Relaxed structures from a DFT study of As on Al's site in Al7BN8 (Cm)

They can include metastable forms and reference structures, such as a clean host or a free molecule. Learned potentials proposed many of the starting structures, and made any amorphous part.

A periodic cell (Al41AsB6N48, charge -4), relaxed in r2SCAN with forces of up to 0.19 eV/Å left:
96
Lattice="9.7657 0 0.0055 4.8829 -9.1373 0.0027 -0.0177 0 -10.5579" pbc="T T T"
Al 4.865 -3.031 -10.55
Al 4.986 -6.083 -10.48
N 12.876 -6.105 -10.525
Al 9.869 -3.07 -10.529
N 7.99 -3.027 -10.526
Al -0.001 -0.014 -10.529
N 10.305 -7.595 -9.708
Al 12.177 -7.58 -9.663
Al 2.507 -1.508 -9.693
N 5.512 -1.53 -9.651
N 10.4 -1.541 -9.662
N 5.537 -7.649 -9.629
Al 7.434 -7.642 -9.634
Al 2.475 -4.618 -9.612
N 10.358 -4.612 -9.626
N 5.464 -4.518 -9.611
Al 7.345 -4.511 -9.6
Al 7.387 -1.526 -9.631
As 4.717 -8.049 -7.879
Al 4.998 -1.492 -7.857
Al 9.785 -1.481 -7.893
N 3.125 -1.44 -7.886
N 8.009 -7.716 -7.836
Al 9.977 -7.58 -7.848
N 12.287 -7.293 -7.841
N 3.001 -4.642 -7.785
Al 4.94 -4.564 -7.81
Al 9.792 -4.498 -7.844
N 7.921 -4.419 -7.795
N 7.867 -1.742 -7.776
Al 12.3 -9.098 -7.067
B 12.095 -6.021 -7.035
B 7.318 -3.056 -7.017
Al 2.496 -2.983 -6.973
N 5.691 -3.006 -7.003
N 10.415 -3.002 -7.002
N 1.064 -0.209 -6.984
B 2.575 -0.061 -7.021
N 5.564 -0.004 -6.966
Al 7.413 -6.113 -6.942
N 10.467 -5.961 -6.942
N 5.675 -5.837 -6.857
N 3.057 -0.014 -5.554
N 12.75 -6.063 -5.38
N 7.881 -3.065 -5.376
Al 5.094 -9.124 -5.288
N 12.951 -9.126 -5.31
Al 4.907 -6.091 -5.292
Al 9.789 -3.021 -5.271
Al 9.778 -9.133 -5.226
N 8.032 -6.141 -5.176
Al 9.877 -6.066 -5.199
Al 5.018 -3.05 -5.246
N 3.136 -2.992 -5.231
N 10.439 -7.613 -4.354
Al 12.307 -7.631 -4.385
Al 7.353 -4.628 -4.355
Al 2.515 -4.511 -4.356
N 5.551 -1.516 -4.354
Al 7.419 -1.485 -4.388
Al 7.47 -7.718 -4.268
N 5.541 -7.595 -4.349
N 5.475 -4.58 -4.29
N 10.395 -4.512 -4.327
N 10.417 -1.53 -4.341
Al 2.583 -1.417 -4.276
Al 9.744 -7.679 -2.605
Al 5.011 -7.618 -2.567
Al 9.819 -4.593 -2.569
Al 4.866 -1.457 -2.609
Al 9.893 -1.511 -2.565
N 12.846 -7.747 -2.526
N 7.909 -4.612 -2.504
N 3.03 -4.51 -2.503
Al 4.937 -4.529 -2.536
N 7.965 -1.382 -2.531
N 7.862 -7.259 -2.387
N 2.984 -1.872 -2.409
Al 7.468 -9.131 -1.885
N 5.58 -9.135 -1.699
B 12.254 -9.136 -1.721
N 10.41 -6.125 -1.733
Al 12.255 -6.134 -1.707
N 5.669 -6.048 -1.679
B 7.327 -6.018 -1.673
B 2.457 -3.119 -1.693
N 10.56 -3.091 -1.707
N 5.529 -2.99 -1.709
Al 7.37 -2.99 -1.707
N 5.761 -0.001 -1.731
N 12.765 -9.127 -0.15
N 7.847 -6.028 -0.068
N 2.991 -3.104 -0.086
Al 9.734 -6.088 -0.021
N 3.132 -0.01 -0.047
Al 4.997 -0.01 -0.015

A periodic cell (Al41AsB6N48, charge -3, atomic moments summing to 0.4 μB), relaxed in r2SCAN with forces of up to 0.21 eV/Å left:
96
Lattice="9.7657 0 0.0055 4.8829 -9.1373 0.0027 -0.0177 0 -10.5579" pbc="T T T"
Al 4.99 -6.081 -10.481
N 12.884 -6.092 -10.541
Al 9.881 -3.064 -10.533
Al 4.867 -3.033 -10.549
N 8.003 -3.039 -10.533
Al 9.744 -0.012 -10.502
N 10.303 -7.591 -9.708
Al 12.176 -7.568 -9.678
Al 2.504 -1.508 -9.656
N 5.508 -1.532 -9.653
N 10.399 -1.539 -9.655
N 5.515 -7.643 -9.603
Al 7.416 -7.643 -9.592
Al 2.481 -4.609 -9.624
N 10.363 -4.609 -9.634
N 5.471 -4.516 -9.62
Al 7.351 -4.52 -9.608
Al 7.386 -1.54 -9.635
As 4.695 -8.043 -7.853
Al 9.969 -7.581 -7.854
N 12.315 -7.289 -7.861
Al 5.004 -1.499 -7.859
Al 9.792 -1.486 -7.883
N 3.131 -1.433 -7.851
N 8.009 -7.729 -7.797
N 3.005 -4.641 -7.796
Al 4.944 -4.562 -7.819
Al 9.798 -4.505 -7.85
N 7.925 -4.42 -7.801
N 7.869 -1.741 -7.778
Al 12.309 -9.101 -7.059
Al 7.409 -6.101 -6.956
N 10.486 -5.972 -6.956
B 12.109 -6.022 -7.048
B 7.322 -3.053 -7.023
Al 2.495 -2.996 -6.983
N 5.698 -3.01 -7.004
N 10.415 -3.014 -6.998
N 1.072 -0.223 -6.952
B 2.572 -0.064 -6.988
N 5.569 -0.003 -6.979
N 5.664 -5.854 -6.881
N 3.066 -0.011 -5.461
N 12.748 -6.066 -5.383
N 7.879 -3.06 -5.377
Al 5.075 -9.117 -5.289
Al 9.804 -9.133 -5.251
N 12.939 -9.132 -5.292
Al 4.902 -6.085 -5.305
Al 5.022 -3.051 -5.253
Al 9.783 -3.023 -5.273
N 8.037 -6.112 -5.195
Al 9.885 -6.062 -5.217
N 3.138 -3.013 -5.243
N 10.421 -7.616 -4.355
Al 12.297 -7.629 -4.39
Al 7.36 -4.613 -4.358
Al 2.514 -4.523 -4.363
N 5.535 -1.509 -4.352
Al 7.409 -1.49 -4.386
N 5.53 -7.588 -4.346
Al 7.435 -7.645 -4.317
N 5.483 -4.579 -4.3
N 10.395 -4.514 -4.332
Al 2.547 -1.487 -4.319
N 10.405 -1.526 -4.335
Al 4.982 -7.62 -2.569
Al 9.798 -7.639 -2.593
Al 9.829 -4.577 -2.573
Al 4.917 -1.494 -2.595
Al 9.867 -1.504 -2.563
N 12.825 -7.744 -2.528
N 7.915 -4.649 -2.504
N 3.038 -4.473 -2.509
Al 4.947 -4.544 -2.545
N 3.013 -1.778 -2.45
N 7.946 -1.387 -2.528
N 7.893 -7.351 -2.433
Al 7.426 -9.132 -1.782
N 5.559 -9.13 -1.688
N 10.612 -9.136 -1.732
N 5.685 -6.071 -1.687
B 7.335 -6.057 -1.684
N 10.418 -6.102 -1.728
Al 12.264 -6.11 -1.713
B 2.464 -3.08 -1.703
N 10.577 -3.065 -1.718
N 5.539 -3.013 -1.707
Al 7.379 -3.015 -1.705
B 7.359 0 -1.721
N 12.746 -9.131 -0.156
N 7.844 -6.057 -0.085
N 2.991 -3.078 -0.105
Al 9.735 -6.085 -0.016
N 3.125 -0.005 -0.002
Al 4.993 -0.007 -0.001

A periodic cell (Al41AsB6N48, charge -1, atomic moments summing to 0.6 μB), relaxed in r2SCAN with forces of up to 0.23 eV/Å left:
96
Lattice="9.7657 0 0.0055 4.8829 -9.1373 0.0027 -0.0177 0 -10.5579" pbc="T T T"
Al 9.979 -9.105 -10.508
N 8.041 -9.01 -10.453
Al 4.938 -6.107 -10.547
Al 4.86 -3.063 -10.549
N 8.003 -3.053 -10.541
Al 9.878 -3.049 -10.526
Al 7.389 -4.58 -9.677
N 4.848 -7.686 -9.63
N 10.509 -7.59 -9.618
Al 12.483 -7.581 -9.637
Al 2.461 -4.569 -9.632
N 5.5 -4.576 -9.649
N 10.355 -4.586 -9.62
N 5.458 -1.565 -9.627
Al 7.338 -1.585 -9.649
N 10.377 -1.494 -9.637
Al 2.488 -1.434 -9.599
As 7.527 -7.381 -9.492
Al 4.956 -4.617 -7.869
Al 9.836 -1.535 -7.855
Al 9.904 -7.662 -7.845
Al 4.891 -7.634 -7.827
N 3.037 -4.701 -7.794
Al 9.822 -4.57 -7.848
N 7.909 -4.447 -7.795
N 7.92 -1.653 -7.818
Al 4.947 -1.543 -7.841
N 3.038 -1.436 -7.765
N 12.742 -7.48 -7.679
N 8.025 -7.913 -7.533
Al 7.396 -6.151 -6.997
N 5.549 -6.128 -7
N 10.571 -6.091 -6.995
B 12.198 -6.135 -6.965
Al 2.493 -3.072 -6.969
N 5.7 -3.079 -7.017
B 7.336 -3.087 -7.008
N 10.417 -3.053 -6.99
N 5.56 -0.058 -6.966
N 0.822 -0.019 -6.994
Al 7.381 -0.028 -6.956
B 2.49 -0.051 -6.909
N 12.744 -6.098 -5.365
N 7.858 -3.053 -5.425
Al 4.877 -6.111 -5.28
N 8.007 -6.104 -5.253
Al 9.88 -6.105 -5.25
Al 4.999 -3.063 -5.26
Al 9.757 -3.057 -5.276
N 2.975 -0.06 -5.312
Al 4.872 -0.025 -5.264
N 3.125 -3.053 -5.237
Al 0.129 -0.022 -5.246
N 8.021 -0.026 -5.231
N 10.381 -7.656 -4.365
Al 12.262 -7.661 -4.356
N 5.492 -7.606 -4.353
Al 7.372 -7.603 -4.369
N 5.486 -4.608 -4.366
Al 7.364 -4.599 -4.41
N 10.38 -4.552 -4.362
Al 2.492 -4.546 -4.36
Al 7.37 -1.516 -4.367
Al 2.485 -1.581 -4.311
N 10.372 -1.571 -4.335
N 5.49 -1.527 -4.343
Al 4.951 -7.625 -2.572
Al 9.836 -7.603 -2.593
N 7.924 -7.485 -2.551
Al 4.954 -4.563 -2.581
N 7.916 -4.646 -2.607
Al 9.829 -4.578 -2.587
Al 4.942 -1.542 -2.566
Al 9.832 -1.516 -2.566
N 12.805 -7.741 -2.52
N 3.041 -4.415 -2.526
N 3.028 -1.628 -2.461
N 7.913 -1.413 -2.534
N 10.44 -6.093 -1.756
B 7.375 -6.045 -1.798
N 5.676 -0.005 -1.754
Al 7.382 -9.077 -1.661
N 5.706 -6.092 -1.744
Al 12.264 -6.077 -1.724
N 5.538 -3.053 -1.709
Al 7.38 -3.053 -1.712
B 2.454 -3.026 -1.695
N 10.584 -3.047 -1.724
N 0.661 -0.002 -1.703
B 7.31 -0.044 -1.716
N 7.98 -5.948 -0.384
N 7.786 -0.09 -0.189
N 2.979 -2.993 -0.099
Al 9.839 -6.112 -0.003
N 12.846 -5.996 -0.017
Al 9.675 -0.054 -0.018
